First-principles data

Rb<sub>4</sub>LiAlO<sub>4</sub> [I222] by DFT-r2SCAN -> volumetric mass density 4.04 g/cm3, energy above the convex hull of competing phases 12 meV atom⁻¹, cohesion energy 3.88 eV atom⁻¹
PdPtBr<sub>4</sub> [P-1] by r2SCAN+rVV10 -> enthalpy of formation -0.33 eV atom⁻¹
Mg4Mo3O13 [P-43m], no spin by DFT-PBE -> volume 30.5 A^3/atom
Hf6CoBi2 [P-62m] by DFT-r2SCAN -> modulus of rigidity (G) 66 GPa, Young's modulus E 169 GPa